{"compound": "Hf5TaVC3", "space_group": "P3m1", "system": "at 4.5 GPa", "method": "DFT (PBEsol)", "volume [Å3/atom]": 15}